First-principles data

According to r2SCAN+rVV10, the reaction N-H* + GeH4 → N-GeH3* + H2 (first ligand exchange) on β-Si3N4(0001) with 6.0 NH2 and 6.0 NH per nm² (1.50 nm² cell) (remark: charges from the smooth valence density) has a Bader charge of the reacting N atom at the transition state of -1.68 e and a Bader charge of the reacting Ge atom at the transition state of 1.48 e.
According to r2SCAN+rVV10, the reaction N2H4 → NHNH2* + H* (dissociative adsorption) on bare Nb(110) surface (A = 1.23 nm² per surface cell) has a Bader charge of the reacting N atom at the transition state of -0.84 e and a Bader charge of the reacting H atom at the transition state of 0.02 e.